LuTlPI, ultrathin sheet, bilayer, 180° twist, Tl on top of Lu; DFT (r2SCAN) (remark: doubtful); electron affinity: 3.79 eV